[PBEsol on r²SCAN+rVV10 geometries] unsupported GaN(110) film (NaCl structure, Fm-3m, 10 cation layers), 2×2 cell, with 3 H2O taken up on each face per 50 Å² cell (remark: not checked against measurements): energy of the bulk phase the film was cut from, relative to bulk wurtzite (P63mc) = 873.2 meV per cation